Computed values

| formula | space group | functional | remark | energy of mixing from AgAlO2 and AuAlO2 in the P63/mmc structure [meV/atom] |
|---|---|---|---|---|
| AgAuAl2O4 | C2/m | revTPSS | doubtful: it includes the strain energy of another functional's geometry | -14.98 |
| Al₄AuAg₃O₈ | Imm2, No. 44 | AM05 | doubtful: it includes the strain energy of another functional's geometry | -6.245 |